Calculated properties

formula; functional; remark; single-path rate of place exchange between adatom and surface atom at 25 °C [s⁻¹]; single-path rate of place exchange between adatom and surface atom at 100 °C [s⁻¹]; single-path rate of place exchange between adatom and surface atom at 250 °C [s⁻¹]; single-path rate of place exchange between adatom and surface atom at 400 °C [s⁻¹]
single Cu adatom on Cu(110) under 1.5% biaxial compressive strain; transition-state theory on RPBE with r²SCAN+rVV10's prefactor; "not checked against measurements; the prefactor is assumed, and may be tenfold off"; 5.5e+07; 4.8e+08; 5.6e+09; 2.2e+10